Computed values

Task: estimate the PBE0 result for TeI₄ (tellurium(IV) iodide) in I4₁/amd, No. 141.
Answer: E_f -0.1 eV/atom
Experiment gives TeI4 (phase not stated) a formation enthalpy of -35.9 kJ/mol (298.15 K, heat of solution).

Task: estimate the optB88-vdW result for cubic zirconium(IV) oxide in Fm3̄m, No. 225.
Answer: theoretical bandgap energy 3.4 eV
When ZrO2 (Fm-3m) is measured, the band gap is 5.8 eV (cubic fluorite, indirect).